Computed values

[DFT (LDA)] orthorhombic Mo₂RhNi (space group Pmmm, orthorhombic): volume = 13.2 Å³/atom
[DFT-PBEsol] tetragonal MgCdHg₂S₄ (space group I4̄2m, tetragonal): volume = 24.5 Å³/atom
[DFT-PBEsol] tetragonal SnSi₂Ge₃ (space group I4̄m2, tetragonal): volume = 23.5 Å³/atom
[DFT-HSE06] cubic ordered Mg₀.₇₅Zn₀.₂₅O (space group Pm3̄m, cubic), at a pressure of 15 GPa: volume = 8.8 Å³/atom